Relaxed structures from a DFT study of C on Si's site near the interface of SiO2 on 4H-SiC(1-100)

They can include metastable forms and reference structures, such as a clean host or a free molecule. Learned potentials proposed many of the starting structures, and made any amorphous part.

A periodic cell (C81H4O69Si111, charge +2), relaxed in r2SCAN:
265
Lattice="12.3112 0 0 0 10.0772 0 -0.1149 0.7693 25.09" pbc="T T T"
Si 7.623 5.124 0.168
Si 4.549 5.266 0.178
C 7.81 7.038 0.166
C 1.495 7.188 0.244
C 4.658 7.198 0.179
H 3.07 10.033 0.171
Si 10.724 5.115 0.349
Si 1.486 5.295 0.302
C 10.713 7.032 0.353
Si 12.295 2.649 1.145
Si 3.037 2.785 1.105
C 6.098 4.545 1.065
C 9.137 4.501 1.143
Si 3.073 7.77 1.14
Si 6.202 7.815 1.109
Si 6.119 2.643 1.155
Si 9.173 2.64 1.241
C 12.3 4.543 1.164
C 3.044 4.68 1.182
Si 9.184 7.825 1.246
Si 12.287 7.777 1.196
C 3.083 9.637 1.195
C 12.214 9.642 1.206
C 6.366 9.725 1.273
C 9.032 9.731 1.291
Si 1.51 0.201 2.04
Si 4.638 0.216 2.042
C 1.535 2.093 2.017
C 4.557 2.104 2.006
C 7.663 0.187 2.106
Si 10.691 0.204 2.119
C 7.648 1.888 2.082
C 10.753 2.087 2.075
Si 6.119 5.207 2.87
Si 9.178 5.2 2.909
Si 12.284 5.204 2.94
Si 3.049 5.254 2.941
C 3.061 7.143 2.919
C 6.162 7.11 2.858
C 9.212 7.101 2.939
C 12.284 7.103 2.939
C 7.674 9.699 3.647
Si 1.517 2.712 3.804
Si 4.573 2.719 3.794
Si 7.659 2.66 3.815
Si 10.748 2.713 3.832
C 1.514 4.602 3.834
C 4.59 4.607 3.802
C 7.648 4.565 3.78
C 10.731 4.598 3.812
Si 10.754 7.74 3.844
Si 1.518 7.755 3.825
Si 4.604 7.757 3.79
Si 7.665 7.779 3.782
C 1.507 9.641 3.815
C 4.601 9.642 3.802
C 10.743 9.624 3.854
Si 3.051 0.193 4.697
Si 6.139 0.204 4.659
Si 9.195 0.2 4.685
Si 12.286 0.193 4.721
C 3.048 2.087 4.693
C 6.111 2.088 4.686
C 9.211 2.087 4.714
C 12.288 2.088 4.704
Si 1.506 5.233 5.609
Si 4.59 5.235 5.578
Si 7.661 5.231 5.562
Si 10.738 5.233 5.591
C 1.513 7.127 5.602
C 4.601 7.13 5.568
C 7.673 7.143 5.555
C 10.749 7.122 5.606
C 6.152 9.642 6.439
Si 3.044 2.714 6.465
Si 6.128 2.715 6.453
Si 9.21 2.716 6.485
Si 12.279 2.715 6.478
C 3.054 4.603 6.488
C 6.126 4.604 6.456
C 9.203 4.607 6.472
C 12.27 4.603 6.493
Si -0.029 7.751 6.503
Si 3.06 7.75 6.481
Si 6.138 7.757 6.461
Si 9.206 7.755 6.479
C -0.028 9.638 6.49
C 3.051 9.638 6.471
C 9.199 9.641 6.463
C 4.593 2.088 7.322
C 7.667 2.091 7.347
Si 4.599 10.27 7.337
C 1.5 2.087 7.353
C 10.751 2.096 7.388
Si 1.508 10.27 7.374
Si 7.673 10.275 7.358
Si 10.744 10.275 7.378
Si 6.125 5.238 8.227
C 6.15 7.129 8.23
Si 3.054 5.233 8.277
Si 9.207 5.241 8.254
Si 12.264 5.236 8.277
C -0.036 7.126 8.283
C 3.064 7.126 8.264
C 9.21 7.133 8.255
Si 1.489 2.707 9.123
Si 4.594 2.716 9.076
Si 7.665 2.72 9.116
C 1.491 4.596 9.147
C 7.658 4.606 9.096
Si 4.625 7.743 9.137
Si 7.677 7.761 9.146
C 1.505 9.637 9.149
C 4.606 9.627 9.106
C 7.683 9.646 9.132
Si 10.755 2.722 9.177
C 4.612 4.604 9.162
C 10.726 4.611 9.206
Si 1.514 7.751 9.155
Si 10.73 7.756 9.179
C 10.754 9.645 9.16
C 3.055 2.056 9.913
C 6.114 2.081 9.958
C 9.198 2.087 10.018
Si 3.064 10.237 10.005
Si 6.133 10.274 9.992
Si 9.219 10.279 10.044
C -0.014 2.103 10.105
Si -0.024 10.275 10.081
Si 7.647 5.253 10.841
Si 1.484 5.245 10.917
C 1.518 7.134 10.93
C 4.668 7.127 10.923
C 7.682 7.145 10.929
Si 4.645 5.234 10.979
Si 10.724 5.265 11.012
C 10.71 7.154 10.985
Si 3.038 2.714 11.612
Si 6.06 2.693 11.706
C 3.035 4.599 11.745
Si 9.223 2.692 11.782
C 9.113 4.568 11.785
Si 3.109 7.707 11.777
Si -0.032 7.766 11.813
Si 6.176 7.811 11.833
C 3.079 9.58 11.785
C 6.142 9.689 11.76
C 9.225 9.7 11.833
Si -0.015 2.762 11.92
C 6.211 4.561 11.859
C -0.046 4.652 11.927
Si 9.176 7.822 11.877
C -0.02 9.629 11.876
C 4.517 2.101 12.592
C 7.602 2.122 12.647
C 1.619 2.049 12.659
C 10.734 2.085 12.72
Si 1.566 10.217 12.696
Si 4.593 10.286 12.658
Si 7.657 10.326 12.684
Si 10.765 10.289 12.802
O 8.708 4.941 13.15
O 3.285 6.938 13.229
O 12.231 7.106 13.31
Si 7.152 4.472 13.53
Si 2.99 5.349 13.459
O 6.386 7.492 13.455
O 8.972 7.558 13.503
Si 0.075 5.509 13.624
H 10.667 2.484 13.743
O 2.121 2.52 13.948
O 7.341 2.844 13.87
Si 3.766 2.785 14.137
H 4.628 9.826 14.06
O 1.561 5.25 14.191
O 1.729 9.697 14.214
O 7.614 9.714 14.192
O 4.008 4.411 14.321
Si 7.656 8.082 14.345
O 10.823 9.824 14.365
O 11.37 5.076 14.793
O 6.648 5.12 14.876
O 4.208 2.08 15.49
Si 1.759 8.989 15.672
O 2.789 7.73 15.752
O 7.647 7.8 15.933
Si 11.186 9.406 15.901
O 0.232 8.512 15.955
Si 11.326 4.68 16.367
Si 6.105 5.164 16.404
O 11.009 3.094 16.458
O 5.071 6.41 16.46
O 9.949 8.668 16.594
O 2.277 10.101 16.742
O 11.515 0.613 16.802
Si 3.983 7.524 16.847
Si 4.195 2.839 16.928
O 5.488 3.78 16.964
O 2.952 3.864 17.078
O 0.446 4.935 17.119
O 10.116 5.462 17.076
O 4.616 9.026 17.105
Si 8.504 8.346 17.243
O 7.417 5.274 17.287
Si 11.697 2.034 17.473
O 0.935 2.429 17.708
Si 3.577 10.152 17.725
Si 1.529 3.934 17.823
O 4.163 1.573 17.94
Si 8.803 5.539 18.02
O 7.775 9.639 17.952
O 3.255 7.099 18.238
O 8.678 7.147 18.355
O 11.036 2.14 18.938
O 8.91 4.372 19.16
O 3.163 9.598 19.194
O 1.801 4.351 19.36
Si 8.023 10.211 19.482
Si 3.326 8.024 19.569
O 9.597 9.794 19.613
O 7.897 1.79 19.766
O 4.804 7.8 20.178
Si 8.566 3.244 20.305
O 11.7 8.167 20.353
Si 11.284 2.172 20.538
O 2.091 7.615 20.505
O 7.027 9.323 20.467
Si 10.682 9.388 20.73
Si 1.207 4.348 20.86
O 0.206 3.089 21.022
O 11.532 0.653 21.068
O 9.904 2.795 21.109
O 0.387 5.742 21.074
Si 0.611 7.347 21.077
Si 6.113 8.092 21.064
O 6.923 6.69 21.252
O 7.763 4.168 21.42
O 2.45 4.16 21.927
O 9.688 8.979 21.944
Si 7.78 5.628 22.135
O 9.23 6.406 22.338
O 5.535 8.403 22.546
O 0.604 7.903 22.594
Si 9.373 7.869 23.021
O 2.957 8.967 23.147
Si 2.754 4.518 23.469
Si 1.415 8.799 23.642
Si 4.499 8.931 23.637
O 7.306 5.455 23.698
O 0.76 10.305 23.7
O 7.649 0.884 23.842
O 4.102 5.438 23.755
O 1.467 5.428 23.898
O 8.027 8.243 23.932
O 4.971 10.482 23.892
O 10.455 0.799 23.987
H 10.666 5.495 24.022
O 10.608 8.115 24.071
Si 11.97 1.029 24.576
Si 6.222 1.125 24.608
Si 9.028 1.208 24.64
O 2.87 3.272 24.553
O 5.978 2.731 24.747
O 12.195 2.65 24.759
O 9.076 2.831 24.807

A periodic cell (C81H4O69Si111, charge +1, net moment 1 μB), relaxed in HSE06:
265
Lattice="12.3112 0 0 0 10.0772 0 -0.1149 0.7693 25.09" pbc="T T T"
Si 7.625 5.147 0.193
Si 4.521 5.28 0.194
C 7.774 7.053 0.213
C 4.621 7.199 0.193
H 3.073 10.027 0.207
Si 1.482 5.289 0.336
C 1.498 7.184 0.269
Si 10.755 5.149 0.369
C 10.745 7.057 0.377
Si 3.027 2.777 1.128
C 9.16 4.546 1.141
C 6.068 4.588 1.064
Si 6.192 7.724 1.087
Si 12.294 2.636 1.172
Si 6.076 2.711 1.159
Si 9.209 2.701 1.241
C 12.299 4.529 1.191
C 3.037 4.671 1.204
Si 9.202 7.709 1.236
Si 3.063 7.76 1.16
Si 12.288 7.755 1.212
C 3.087 9.627 1.228
C 12.214 9.628 1.249
C 6.402 9.678 1.334
C 8.989 9.672 1.357
C 1.531 2.08 2.037
C 4.554 2.092 2.018
Si 1.512 0.189 2.072
Si 4.643 0.199 2.081
C 10.74 2.066 2.089
C 7.629 2.3 2.088
C 7.684 9.811 2.131
Si 10.687 0.177 2.157
Si 6.106 5.199 2.891
Si 9.189 5.188 2.934
C 3.058 7.128 2.937
C 6.151 7.097 2.87
Si 3.045 5.241 2.965
Si 12.288 5.188 2.965
C 9.221 7.083 2.97
C 12.29 7.087 2.961
C 7.675 9.645 3.627
Si 1.516 2.699 3.824
Si 4.57 2.703 3.81
Si 10.745 2.694 3.849
C 4.587 4.59 3.816
C 7.646 4.602 3.818
C 10.732 4.577 3.828
Si 1.517 7.737 3.844
Si 4.599 7.737 3.804
Si 7.668 7.682 3.804
C 1.507 9.625 3.838
C 4.591 9.625 3.825
Si 7.653 2.711 3.872
C 1.514 4.587 3.853
Si 10.763 7.715 3.86
C 10.75 9.603 3.879
Si -0.019 0.177 4.74
Si 3.046 0.177 4.717
Si 6.129 0.179 4.659
Si 9.207 0.174 4.689
C 3.046 2.071 4.703
C 6.115 2.067 4.691
C 9.199 2.067 4.718
C 12.284 2.072 4.713
Si 1.507 5.218 5.628
Si 4.588 5.218 5.595
Si 7.66 5.226 5.599
Si 10.74 5.215 5.609
C 1.513 7.112 5.617
C 4.6 7.114 5.579
C 7.67 7.13 5.584
C 10.75 7.104 5.619
C 6.154 9.627 6.435
Si 3.042 2.699 6.476
Si 6.126 2.695 6.465
Si 9.209 2.697 6.499
Si 12.278 2.7 6.489
C 3.053 4.588 6.498
C 6.123 4.586 6.463
C 9.203 4.59 6.481
C 12.269 4.588 6.501
Si -0.027 7.734 6.514
Si 3.059 7.734 6.492
Si 6.133 7.743 6.474
Si 9.212 7.74 6.492
C -0.028 9.622 6.501
C 3.049 9.623 6.482
C 9.195 9.626 6.462
C 4.59 2.072 7.32
C 7.664 2.074 7.349
Si 4.599 10.256 7.337
C 1.497 2.072 7.355
C 10.749 2.082 7.39
Si 1.508 10.256 7.382
Si 7.673 10.26 7.359
Si 10.745 10.262 7.381
Si 6.122 5.22 8.236
C 6.147 7.113 8.234
Si 3.053 5.217 8.287
Si 9.209 5.224 8.265
Si 12.261 5.22 8.287
C -0.037 7.112 8.289
C 3.063 7.111 8.27
C 9.21 7.118 8.259
Si 1.487 2.692 9.126
Si 4.594 2.7 9.077
Si 7.664 2.705 9.12
C 1.489 4.582 9.146
C 7.656 4.592 9.089
Si 4.625 7.727 9.139
Si 7.676 7.745 9.147
C 4.605 9.611 9.1
C 7.682 9.63 9.126
Si 10.752 2.708 9.185
C 4.609 4.589 9.161
C 10.726 4.6 9.207
Si 1.514 7.737 9.156
Si 10.73 7.744 9.182
C 1.502 9.623 9.151
C 10.751 9.633 9.157
C 3.054 2.041 9.901
C 6.11 2.066 9.947
C 9.196 2.076 10.01
Si 3.066 10.222 9.998
Si 6.132 10.261 9.981
Si 9.216 10.271 10.037
C -0.015 2.092 10.099
Si -0.025 10.265 10.078
Si 7.647 5.232 10.838
Si 1.48 5.23 10.916
C 1.518 7.12 10.927
C 4.669 7.11 10.919
C 7.681 7.131 10.925
Si 4.649 5.216 10.975
Si 10.716 5.253 11.017
C 10.709 7.147 10.984
Si 3.037 2.695 11.6
Si 6.068 2.673 11.702
C 3.034 4.583 11.73
C 6.141 9.677 11.743
Si 9.21 2.683 11.784
C 6.207 4.546 11.841
C 9.118 4.562 11.774
Si 3.113 7.692 11.765
Si -0.032 7.757 11.803
Si 6.177 7.804 11.822
C 3.079 9.564 11.775
C 9.222 9.694 11.822
Si -0.013 2.747 11.918
C -0.048 4.644 11.92
Si 9.173 7.819 11.866
C -0.02 9.621 11.872
C 1.616 2.046 12.641
C 4.515 2.089 12.575
C 7.604 2.121 12.62
Si 4.595 10.277 12.635
C 10.735 2.084 12.702
Si 1.573 10.217 12.677
Si 7.649 10.333 12.655
Si 10.762 10.29 12.784
O 8.693 4.941 13.124
O 3.285 6.92 13.215
O 12.228 7.095 13.3
Si 2.987 5.332 13.437
O 6.386 7.507 13.447
Si 7.153 4.444 13.507
O 8.968 7.568 13.493
Si 0.077 5.502 13.611
H 10.667 2.474 13.726
O 2.123 2.523 13.919
O 7.313 2.832 13.857
H 4.636 9.823 14.038
Si 3.762 2.777 14.111
O 1.562 5.248 14.175
O 1.741 9.704 14.202
O 7.609 9.73 14.167
O 3.999 4.401 14.305
Si 7.656 8.105 14.323
O 10.823 9.834 14.355
O 6.629 5.121 14.836
O 11.391 5.082 14.804
O 4.196 2.09 15.477
Si 1.769 9.005 15.657
O 2.794 7.743 15.751
O 7.657 7.841 15.916
Si 11.19 9.427 15.887
O 0.241 8.543 15.951
Si 11.345 4.691 16.374
Si 6.112 5.167 16.364
O 11.018 3.11 16.474
O 5.082 6.417 16.451
O 9.96 8.693 16.6
O 2.297 10.109 16.731
O 11.516 0.634 16.789
Si 3.996 7.533 16.831
Si 4.207 2.845 16.91
O 5.493 3.794 16.946
O 2.963 3.857 17.103
O 0.462 4.935 17.134
O 10.143 5.47 17.098
O 4.634 9.031 17.084
O 7.44 5.274 17.224
Si 8.509 8.369 17.23
Si 11.7 2.043 17.477
O 0.936 2.433 17.721
Si 3.603 10.159 17.701
Si 1.539 3.931 17.838
O 4.198 1.575 17.917
Si 8.8 5.548 17.994
O 7.788 9.654 17.965
O 3.282 7.116 18.23
O 8.667 7.154 18.326
O 11.043 2.133 18.943
O 8.87 4.389 19.144
O 3.197 9.615 19.175
O 1.807 4.343 19.377
Si 8.013 10.228 19.497
Si 3.337 8.044 19.556
O 9.578 9.81 19.657
O 7.883 1.81 19.779
O 4.797 7.806 20.197
Si 8.544 3.276 20.303
O 11.695 8.203 20.394
Si 11.269 2.193 20.541
O 2.079 7.655 20.464
O 7.003 9.347 20.471
Si 10.661 9.409 20.776
Si 1.202 4.362 20.869
O 0.185 3.117 21.026
O 11.5 0.686 21.102
O 9.892 2.835 21.092
O 0.403 5.768 21.061
Si 0.62 7.374 21.077
Si 6.096 8.121 21.088
O 6.905 6.725 21.3
O 7.761 4.21 21.423
O 2.428 4.167 21.953
O 9.675 8.993 21.984
Si 7.781 5.662 22.164
O 9.224 6.432 22.367
O 0.658 7.897 22.597
O 5.497 8.463 22.552
Si 9.377 7.889 23.081
O 2.943 9.026 23.188
Si 2.736 4.519 23.496
O 7.311 5.462 23.725
Si 1.406 8.8 23.675
Si 4.478 8.952 23.672
O 0.725 10.292 23.732
O 4.08 5.441 23.775
O 7.644 0.868 23.876
O 1.451 5.421 23.932
H 10.685 5.508 24.048
O 8.019 8.244 23.952
O 4.972 10.484 23.982
O 10.429 0.764 24.085
O 10.66 8.084 24.065
Si 11.956 1.011 24.631
O 2.864 3.272 24.573
Si 6.242 1.108 24.665
Si 8.999 1.18 24.703
O 12.18 2.631 24.79
O 5.99 2.705 24.803
O 9.055 2.797 24.853

A periodic cell (C81H4O69Si111), relaxed in HSE06:
265
Lattice="12.3112 0 0 0 10.0772 0 -0.1149 0.7693 25.09" pbc="T T T"
Si 7.627 5.144 0.216
Si 4.546 5.264 0.214
C 7.769 7.05 0.231
C 4.637 7.192 0.207
H 3.067 10.02 0.2
Si 1.481 5.291 0.339
C 1.493 7.182 0.274
Si 10.724 5.137 0.398
C 10.719 7.05 0.404
Si 3.034 2.778 1.137
C 6.093 4.535 1.088
Si 6.21 7.791 1.105
Si 6.119 2.633 1.184
Si 12.291 2.639 1.177
C 9.133 4.494 1.17
C 12.296 4.531 1.192
C 3.039 4.672 1.206
Si 3.07 7.756 1.16
Si 9.181 7.781 1.244
Si 12.274 7.752 1.215
C 3.08 9.626 1.223
C 12.212 9.627 1.241
Si 9.173 2.635 1.269
C 6.361 9.716 1.306
C 9.014 9.718 1.33
C 1.532 2.08 2.039
C 4.552 2.094 2.027
Si 1.508 0.187 2.064
Si 4.645 0.202 2.062
C 7.669 0.171 2.121
Si 10.68 0.186 2.141
C 7.646 1.866 2.101
C 10.75 2.072 2.098
Si 6.117 5.198 2.89
Si 9.177 5.192 2.934
C 3.058 7.13 2.94
C 6.155 7.098 2.873
Si 3.048 5.244 2.966
Si 12.284 5.193 2.965
C 9.212 7.088 2.969
C 12.289 7.091 2.966
C 7.67 9.689 3.657
Si 7.656 2.645 3.828
Si 1.516 2.7 3.823
Si 4.571 2.707 3.81
Si 10.746 2.7 3.85
C 7.644 4.55 3.796
C 4.587 4.595 3.818
C 10.73 4.584 3.829
Si 1.516 7.74 3.839
Si 4.609 7.742 3.796
Si 7.668 7.762 3.782
C 1.505 9.628 3.836
C 4.596 9.629 3.821
C 1.513 4.588 3.853
Si 10.75 7.72 3.851
C 10.741 9.608 3.875
Si 3.051 0.178 4.706
Si 6.141 0.188 4.662
Si 9.191 0.183 4.69
Si 12.283 0.178 4.73
C 3.045 2.073 4.705
C 6.109 2.074 4.696
C 9.209 2.073 4.726
C 12.286 2.075 4.716
Si 1.506 5.22 5.624
Si 4.588 5.223 5.59
Si 7.659 5.218 5.571
Si 10.738 5.22 5.603
C 1.513 7.114 5.618
C 4.599 7.117 5.58
C 7.669 7.13 5.565
C 10.749 7.109 5.619
C 6.15 9.629 6.445
Si 3.042 2.7 6.473
Si 6.126 2.701 6.456
Si 9.208 2.703 6.491
Si 12.277 2.702 6.486
C 3.053 4.591 6.499
C 6.123 4.591 6.462
C 9.201 4.594 6.479
C 12.268 4.591 6.502
Si -0.03 7.737 6.507
Si 3.06 7.737 6.486
Si 6.138 7.742 6.462
Si 9.204 7.74 6.48
C -0.03 9.625 6.5
C 3.048 9.626 6.481
C 9.196 9.627 6.47
C 4.591 2.074 7.321
C 7.663 2.077 7.348
Si 4.599 10.257 7.334
C 1.497 2.075 7.356
C 10.748 2.084 7.392
Si 1.507 10.258 7.374
Si 7.672 10.261 7.356
Si 10.742 10.263 7.377
Si 6.124 5.223 8.227
C 6.147 7.116 8.233
Si 3.053 5.219 8.282
Si 9.207 5.227 8.256
Si 12.26 5.222 8.282
C -0.038 7.114 8.289
C 3.062 7.113 8.271
C 9.208 7.12 8.258
Si 1.486 2.694 9.122
Si 4.594 2.702 9.072
Si 7.663 2.706 9.114
C 1.488 4.584 9.147
C 7.656 4.593 9.089
Si 4.625 7.729 9.133
Si 7.675 7.747 9.142
C 4.603 9.613 9.103
C 7.681 9.632 9.129
Si 10.751 2.71 9.179
C 4.61 4.591 9.16
C 10.725 4.602 9.206
Si 1.513 7.739 9.151
Si 10.728 7.746 9.176
C 1.501 9.625 9.151
C 10.751 9.635 9.159
C 3.054 2.043 9.901
C 6.11 2.068 9.947
C 9.195 2.078 10.011
Si 3.064 10.224 9.994
Si 6.131 10.263 9.978
Si 9.216 10.273 10.033
C -0.016 2.094 10.1
Si -0.026 10.267 10.074
Si 7.648 5.233 10.834
Si 1.48 5.232 10.912
C 1.517 7.122 10.927
C 4.668 7.112 10.919
C 7.681 7.133 10.925
Si 4.649 5.218 10.97
Si 10.714 5.255 11.011
C 10.708 7.149 10.983
Si 3.036 2.696 11.597
Si 6.068 2.675 11.698
C 3.034 4.585 11.73
C 6.14 9.678 11.744
Si 9.209 2.685 11.78
C 6.207 4.548 11.842
C 9.118 4.563 11.773
Si 3.112 7.693 11.762
Si -0.033 7.758 11.801
Si 6.177 7.805 11.82
C 3.078 9.566 11.776
C 9.222 9.696 11.824
Si -0.014 2.748 11.914
C -0.049 4.645 11.92
Si 9.172 7.82 11.863
C -0.02 9.622 11.873
C 1.615 2.048 12.64
C 4.515 2.091 12.575
C 7.603 2.122 12.621
Si 4.593 10.279 12.633
C 10.735 2.086 12.701
Si 1.573 10.219 12.674
Si 7.649 10.334 12.653
Si 10.762 10.291 12.781
O 8.694 4.942 13.126
O 3.283 6.922 13.214
O 12.227 7.096 13.3
Si 2.986 5.334 13.432
O 6.387 7.51 13.449
Si 7.154 4.445 13.503
O 8.969 7.571 13.494
Si 0.077 5.503 13.608
H 10.666 2.477 13.725
O 2.122 2.524 13.92
O 7.314 2.834 13.859
H 4.633 9.827 14.037
Si 3.761 2.779 14.108
O 1.562 5.249 14.174
O 1.739 9.71 14.203
O 7.609 9.732 14.168
O 3.997 4.403 14.306
Si 7.657 8.107 14.322
O 10.824 9.838 14.358
O 6.633 5.12 14.838
O 11.396 5.084 14.809
O 4.192 2.092 15.477
O 2.796 7.744 15.748
Si 1.77 9.007 15.655
O 7.66 7.843 15.918
Si 11.192 9.427 15.886
O 0.243 8.542 15.951
Si 11.348 4.687 16.377
Si 6.113 5.167 16.363
O 11.026 3.105 16.472
O 5.082 6.416 16.451
O 9.963 8.691 16.602
O 2.299 10.107 16.733
O 11.52 0.631 16.793
Si 3.996 7.532 16.83
Si 4.205 2.845 16.909
O 5.492 3.793 16.944
O 2.963 3.858 17.108
O 0.461 4.931 17.144
O 10.14 5.458 17.1
O 4.635 9.03 17.081
O 7.437 5.274 17.23
Si 8.512 8.366 17.234
Si 11.705 2.039 17.481
O 0.942 2.43 17.722
Si 3.604 10.156 17.703
Si 1.541 3.93 17.848
O 4.198 1.573 17.915
Si 8.799 5.54 18.001
O 7.793 9.648 17.974
O 3.277 7.117 18.226
O 8.672 7.148 18.326
O 11.049 2.135 18.945
O 8.867 4.378 19.147
O 3.202 9.611 19.176
O 1.813 4.337 19.385
Si 8.016 10.217 19.512
Si 3.342 8.038 19.559
O 9.583 9.801 19.664
O 7.886 1.801 19.79
O 4.809 7.797 20.177
Si 8.546 3.27 20.318
O 11.701 8.196 20.389
Si 11.276 2.187 20.547
O 2.083 7.649 20.465
O 7.005 9.333 20.477
Si 10.666 9.399 20.787
Si 1.211 4.359 20.884
O 0.193 3.112 21.027
O 11.51 0.677 21.093
O 9.899 2.83 21.092
O 0.409 5.765 21.062
Si 0.624 7.372 21.086
Si 6.099 8.1 21.095
O 6.909 6.704 21.289
O 7.767 4.205 21.433
O 2.437 4.166 21.962
O 9.684 8.98 21.99
Si 7.785 5.659 22.183
O 9.225 6.434 22.366
O 5.484 8.419 22.548
O 0.656 7.903 22.598
Si 9.376 7.885 23.102
O 2.945 9.002 23.189
Si 2.746 4.521 23.512
O 7.314 5.465 23.736
Si 1.409 8.798 23.687
Si 4.484 8.935 23.681
O 0.735 10.293 23.729
O 4.094 5.434 23.786
O 7.646 0.889 23.88
O 1.459 5.425 23.931
O 4.978 10.476 23.924
O 10.443 0.788 24.036
O 8.012 8.233 23.956
H 10.652 5.508 24.072
O 10.655 8.075 24.082
Si 11.956 1.014 24.624
O 2.863 3.27 24.58
Si 6.223 1.116 24.653
Si 9.019 1.197 24.694
O 12.19 2.633 24.793
O 5.971 2.721 24.777
O 9.078 2.82 24.838
